Simulation summary

## monoclinic Al3InTeSe3 in Cm, no. 8
rVV10 results
energy of formation: -0.6 eV per atom

## rhombohedral barium gold nitride (Ba2AuN) in R-3m, no. 166
HSE06 results
energy of formation: -0.5 eV per atom

## orthorhombic TaScN2O in Ima2, no. 46
SG4 results
volume: 11 Å³ per atom

## monoclinic Pb3In4GeTe4 in Cm, no. 8
PET-OMAD-S (machine-learned potential) results
remark: doubtful: it includes the strain energy of another functional's geometry
energy of formation: -0.1 eV per atom

## NiAl3 in Pmmm
SG4 results
remark: doubtful
mean Fermi velocity: 7.251 10⁵ m/s

## monoclinic potassium sodium indium iodide (K2NaInI4) in P2/m, no. 10, +1.5% uniaxial strain parallel to [010]
AM05 results
calculated band gap: 2.8 eV

## 1T-VSe2, -2% uniaxial strain parallel to [0001]
r2SCAN+D3(BJ) results
volume: 20 Å³ per atom

## trigonal intermetallic AgCu3Al2 in P3m1, no. 156
r2SCAN results
resistivity times mean free path, ρλ (along c): 9.843 10⁻¹⁶ Ω m²

## tetragonal cesium magnesium lead selenide (Cs2MgPbSe4) in I-42m, no. 121
optB86b-vdW results
volume: 33 Å³ per atom

## tetragonal intermetallic Mg5PdGa in P4/mmm, no. 123
PBEsol results
remark: without LO-TO splitting
top optical phonon: 291 cm⁻¹

## θ-Al2O3, ε_biax = +2% in the (001) plane, all other strains zero
r2SCAN results
lowest optical phonon at the zone centre (negative if imaginary): 197.9 cm⁻¹
mean electronic relative permittivity: 2.990
long-wavelength refractive index (mean over directions): 1.729
measured: unstrained Al2O3 (R-3c): electronic permittivity = 3.1 (single crystal, 300 K); unstrained Al2O3 (sapphire, R-3c): refractive index = 1.76 (visible)

## tetragonal cerium scandium silicide (CeScSi) in I4/mmm, no. 139, under biaxial strain of -2% in the (001) plane
SevenNet-0 (machine-learned potential) results
remark: without LO-TO splitting
top optical phonon: 231 cm⁻¹

## orthorhombic Hg3MgSTe3 in Amm2, no. 38
PBEsol results
shear modulus (Hill average): 12.80 GPa
Young's modulus (Hill average): 34.92 GPa
Poisson's ratio (Hill average): 0.364
longitudinal speed of sound in a polycrystal: 2.968 km/s
transverse speed of sound in a polycrystal: 1.371 km/s
elastic Debye temperature: 145.2 K

## trigonal lanthanum yttrium gallium germanide (LaYGa2Ge2) in P-3m1, no. 164
PBEsol results
remark: doubtful: the cell's symmetry or starting geometry may have kept it from a lower structure
energy of formation: -0.7 eV per atom

## cubic intermetallic VTaNbIr in F-43m, no. 216
optB88-vdW results
remark: without LO-TO splitting
top optical phonon: 225 cm⁻¹

## NbPd6Ga in P4/mmm
BEEF-vdW results
energy of formation: -0.5 eV per atom

## tetragonal Ba4SbBiO in I4mm, no. 107
HSE06 results
calculated band gap: 1.1 eV

## MoRu3 in P63/mmc
HISS results
volume: 14 Å³ per atom

## Cu2ZnSiS4 in Pmn21, +1.5% uniaxial strain along [001]
r2SCAN results
calculated band gap: 1.8 eV
measured: unstrained Cu2ZnSiS4 (orthorhombic, wurtzite-derived, Pmn21): band gap = 3.04 eV

## Pd2Ga2Al in P-3m1
LDA results
volume: 15 Å³ per atom

## tetragonal CdCuAgSiS4 in I-4, no. 82
mBJ results
calculated band gap: 1.7 eV

## Ti3NbN4 in Pm-3m
r2SCAN results
Poisson's ratio (Hill average): 0.227
longitudinal speed of sound in a polycrystal: 9.639 km/s
transverse speed of sound in a polycrystal: 5.729 km/s
elastic Debye temperature: 880.4 K

## monoclinic SnCdCu2STe3 in Cm, no. 8
HISS+SOC results
calculated band gap: 1.0 eV

## orthorhombic palladium nickel silicide (PdNi3Si4) in Amm2, no. 38
PBEsol results
volume: 12 Å³ per atom

## orthorhombic intermetallic BaCaZnBi2 in Cmc21, no. 36
PBEsol results
energy of formation: -0.7 eV per atom

## Ga2AlB2Sb5 in R3m
r2SCAN0+SOC results
volume: 24 Å³ per atom

## TiMo5 in C2/m
PET-MAD-S 1.6 (machine-learned potential) results
energy of formation: -0.1 eV per atom

## tetragonal Cu2CaSi2N in I4/mmm, no. 139
PBEsol results
calculated band gap: 0.0 eV

## InGa4PAs4 in R3m, +1.5% biaxial strain in the (0001) plane, other dimensions held
PET-OMAD-S+D3(BJ) (machine-learned potential) results
lowest optical phonon at the zone centre (negative if imaginary): 34.44 cm⁻¹

## Zn3Ga2Se6 in R3, +2% uniaxial strain along [0001]
PBEsol results
remark: doubtful
static permittivity: 11

## tetragonal calcium silver sulfide (CaAg2S2) in I4/mmm, no. 139
r2SCAN results
mean electron mass: 0.19 electron masses

## orthorhombic barium calcium platinum oxide (BaCaPt2O6) in Amm2, no. 38
DD-r2SCANH results
calculated smallest direct gap: 2.616 eV